Crystal & Space group & System & Functional & Remark & Result \\
\hline
pyrrole adsorbed on Mo(110), with half a layer of O in threefold hollows (2×1) & - & coverage 0.89 × 10¹⁴ cm⁻², molecular state & r²SCAN+rVV10 & not checked against measurements & adsorption energy (negative if bound) -1.05 eV \\
Al$_3$Sc & Pm$\bar{3}$m, no. 221 & interstitial F diffusion & r²SCAN + harmonic transition-state theory & not checked against measurements & log10 of the diffusivity in m²/s (100 °C) -14.5; log10 of the diffusivity in m²/s (400 °C) -11.0; log10 of the diffusivity in m²/s (800 °C) -9.4; activation energy of diffusion (Arrhenius slope at 400 °C) 0.58 eV; log10 of the diffusion prefactor D0 in m²/s (400 °C) -6.7 \\
Ir & Fm$\bar{3}$m, no. 225 & interstitial F diffusion, P_HF = P_H$_2$ = 1 bar, hypothetical dilute solution with compound formation suppressed & PBEsol + harmonic transition-state theory on rescaled r²SCAN geometries and vibrations & not checked against measurements & log10 of the permeability in atoms/(m s) (100 °C) -98.5; log10 of the permeability in atoms/(m s) (400 °C) -46.5; log10 of the permeability in atoms/(m s) (800 °C) -22.4 \\
4H-SiC & - & Ta interstitial (Ta$_{i}$), charge-state-specific ground-state geometry & HSE06 & not checked against measurements & lowest principal value of the elastic dipole (positive if it expands the crystal) (charge +2, Fermi level at the valence band top) 24.0 eV; middle principal value of the elastic dipole (positive if it expands the crystal) (charge +2, Fermi level at the valence band top) 26.5 eV; highest principal value of the elastic dipole (positive if it expands the crystal) (charge +2, Fermi level at the valence band top) 27.2 eV \\
adsorbed PH$_3$ on Si(111):CH$_3$ with every surface Si site bearing one CH$_3$ & - & coverage 0.87 × 10¹⁴ cm⁻², molecular state & r²SCAN+rVV10 & - & deformation energy of the surface 0.00 eV; deformation energy of the adsorbate 0.00 eV; interaction energy of the deformed adsorbate and surface -0.14 eV; nonlocal dispersion term of the adsorption energy -0.09 eV; zero-point energy change on adsorption 0.02 eV; highest harmonic wavenumber of the adsorbate 2402 cm-1 \\
regular Si-O bond near the interface of nitrided SiO2 on 4H-SiC(11-20) & - & 0.7 Å into the amorphous SiO2 from interface 1, total charge 0, reaction: Si-O + H2 → Si-H + H-O & RPBE & one path at one site in one model; not checked against measurements & energy of the initial state relative to the neutral site alone and H2 in the gas 0.56 eV; energy of the transition state relative to the neutral site alone and H2 in the gas 2.85 eV; energy of the final state relative to the neutral site alone and H2 in the gas 2.37 eV \\
sphalerite-type Al$_{0.83}$Sc$_{0.17}$N with La occupying 4.17% of the cation sublattice & - & no applied stress, one SQS realization with cell contents Al$_{38}$Sc$_8$La$_2$N$_{48}$ & r²SCAN+rVV10 & - & effective coordination number of N 3.8; mean bond length of N 1.929 Å \\
decomposition of *CH$_2$C to *CH$_2$ and *C over IrSi(011) with Si termination (axis convention b < a < c) & - & - & RPBE//rev-vdW-DF2 & not checked against measurements & reaction energy (each species adsorbed separately) 1.22 eV \\
Co(CO)$_2$/CoAl(110) with mixed Al/Co termination & - & - & rev-vdW-DF2 & this method missed its lab check & formation energy (against Co(s), CH4(g), H2O(g) and H2(g)) 2.25 eV \\
gaseous C6H5F & - & name: fluorobenzene & ωB97M-V without VV10//ωB97X-D3(BJ) & - & dipole moment 1.54 D; mean static electronic polarizability 10.2 Å³ \\
Hf$_{0.5}$Zr$_{0.5}$O$_2$:Ti (Pca2₁, Ti on 6.25% of cation sites) & - & (111)-oriented film at +2% epitaxial strain, biaxial, one Hf$_{15}$Zr$_{15}$Ti$_2$O$_{64}$ special quasirandom structure, uniform switching through the t-phase & PBEsol & not checked against measurements & switching barrier 42.3 meV per formula unit; energy of the reversed state relative to the start, with the dopants left in place 4.5 meV per formula unit; spontaneous polarization (half the charge switched along c) 47.0 μC/cm² \\
underdense amorphous InGaZnO$_4$ of density 5.53 g/cm³ & - & O atom (bonded to 1 In and 3 Zn; 3.95 Å from the defect) at interstitial H (charge -1; as a hydroxyl; nearest metals Zn at 2.4 Å, Zn at 2.4 Å, Ga at 2.5 Å, In at 2.9 Å and Ga at 2.9 Å) & HSE06 on r²SCAN geometries & such values missed their lab check; a learned potential made the glass; metals trap two of the electrons, and in HSE06 such forms are almost never as stable as charge +1; includes a lasting rearrangement of the glass; the sign means little, as η is near 1 & quadrupole coupling C_Q of ¹⁷O -2.42 MHz \\